Computed values

Crystal	System	Method	Remark	log10 of the equilibrium fractional coverage of the molecular (non-dissociated) precursor state at 250 °C, ignoring its reactions
amorphous SiO2 with 4.1×10¹⁴ OH/cm²	bis(cyclopentadienyl)dimethylhafnium adsorbed on a full inhibitor layer of acetic acid (bound by AcOH + OH* → C2H3O2* + H2O; 3.4 per nm²), A = 1.45 nm², P = 10 Pa	transition-state theory on ωB97M-V//r2SCAN+rVV10	not checked against measurements; one patch of a glass that a learned potential made; the slab has a lower form; with estimated vibrations	-6.1